Compound; System; Theory; Remark; Isotropic ²⁹Si hyperfine coupling a [MHz]; Axial ²⁹Si hyperfine coupling b (A∥ = a + 2b) [MHz]
diamond cubic Si; Sb_Si-V_Si pair, charge 0, spin 1/2, about Cs symmetry, nucleus: Si with 3 Si at 2.36 to 2.50 Å, 3.67 Å from the atom with the most spin, mean of 2 alike; r2SCAN on HSE06 geometries; "the ground state is unsure; the isotropic part lacks core polarization"; -18.0; -1.13